Simulation summary

At the r2SCAN level, the (20-21) surface of Ti3Si (space group P63/mmc) shows an E_vac − E_F of 4.1 eV. According to PBEsol, the (001) orthorhombic Hf2TiTa2OsAu2 surface (space group Pmma, No. 51) has an E_vac − E_F of 4.8 eV. According to PBEsol, the (114) tetragonal Al4GeP3 surface (space group P-4m2, No. 115) has an E_vac − E_F of 5.1 eV. At the r2SCAN level, the (11-20) rhombohedral Sc2CuAl3 surface (space group R-3m, No. 166) shows an E_vac − E_F of 4.1 eV. At the r²SCAN+rVV10 level, the (21-30) hexagonal NiAg2Sn3 surface (space group P63/mmc, No. 194) (nonmagnetic calculation) shows an E_vac − E_F of 4.4 eV. At the r2SCAN level, the (112) surface of SrZn2Si2 (space group I4/mmm) shows an E_vac − E_F of 3.9 eV. According to r2SCAN, the (101) orthorhombic WP surface has an E_vac − E_F of 4.7 eV. According to r2SCAN, the (10-2) monoclinic FeCoGe2 surface (space group P21, No. 4) has an E_vac − E_F of 4.6 eV. At the r2SCAN level, the (30-31) hexagonal KPt5 surface (space group P6/mmm, No. 191) shows an E_vac − E_F of 4.5 eV. According to r²SCAN+rVV10, the (151) orthorhombic Pd2Ag4Sn surface (space group Cmmm, No. 65) has an E_vac − E_F of 4.5 eV. At the r2SCAN level, the (001) monoclinic Ba2PdGa surface (space group P21/m, No. 11) shows an E_vac − E_F of 2.0 eV. At the r²SCAN+rVV10 level, the (01-15) rhombohedral Th4Ge3Bi surface (space group R-3m, No. 166) shows an E_vac − E_F of 3.8 eV. According to r2SCAN, the (10-1) monoclinic DyPt3Si2 surface (space group C2/m, No. 12) has an E_vac − E_F of 4.6 eV. According to r2SCAN, the (010) orthorhombic Ni3PdB2 surface (space group Fmm2, No. 42) (nonmagnetic calculation) has an E_vac − E_F of 4.4 eV. At the r2SCAN level, the (110) surface of Nd2CuGa3 (space group Imm2) shows an E_vac − E_F of 3.7 eV. At the r2SCAN level, the (010) orthorhombic WAlB surface (space group Cmcm, No. 63) shows an E_vac − E_F of 3.4 eV.